Calculated properties

At the DD-RSH-CAM level, bismuth on the aluminum site in ordered Ga0.5Al0.5Sb [P-4m2] (alloy with ordered site occupancies) shows a zero-phonon line for hole capture in charge state 0 of 0.60 eV, a relaxation energy for hole capture in charge state 0 of 0.08 eV, a free-to-bound emission peak (radiative hole capture, initial q = 0) of 0.52 eV and an emission FWHM at 300 K for hole capture in charge state 0 of 0.15 eV.
At the DD-RSH-CAM level, Li on Al's site in MgAl2O4 spinel [Fd-3m] shows a zero-phonon line for electron capture in charge state -1 of 5.81 eV, an E_rel (e⁻ capture at q = -1) of 1.66 eV, a mean energy of the phonons coupled to electron capture by a center of charge -1 of 73 meV, a S (Huang–Rhys, lower bound) for e⁻ capture at q = -1 of 22.8, a classical energy barrier to non-radiative electron capture by the defect in charge state -1 of 2.60 eV and an emission maximum assuming radiative electron capture by a center of charge -1 of 4.15 eV.
According to DD-RSH-CAM, Rh on Ga's site in zinc-blende GaSb [F-43m] (remark: an unsure finite-size correction; a lower state may be missing) has a zero-phonon line for electron capture in charge state 0 of 0.52 eV.
At the HSE06 level, Nb on Zn's site in MgZnSe2 [P-4m2] (an ordered alloy) shows a zero-phonon line for electron capture in charge state +2 of 2.21 eV, an E_rel (e⁻ capture at q = +2) of 0.41 eV, a mean energy of the phonons coupled to electron capture by a center of charge +2 of 30 meV, a S (Huang–Rhys, lower bound) for e⁻ capture at q = +2 of 13.7, a classical energy barrier to non-radiative electron capture by the defect in charge state +2 of 1.98 eV and an emission maximum assuming radiative electron capture by a center of charge +2 of 1.80 eV.
According to HSE06, carbon in an interstitial position in sphalerite (zinc monosulfide) (remark: a lower state may be missing; this method missed its lab check on levels) has a zero-phonon line for electron capture in charge state +1 of 1.96 eV, an E_rel (e⁻ capture at q = +1) of 0.58 eV, a mean energy of the phonons coupled to electron capture by a center of charge +1 of 55 meV, a S (Huang–Rhys, lower bound) for e⁻ capture at q = +1 of 10.7, a classical energy barrier to non-radiative electron capture by the defect in charge state +1 of 0.81 eV and an emission maximum assuming radiative electron capture by a center of charge +1 of 1.38 eV.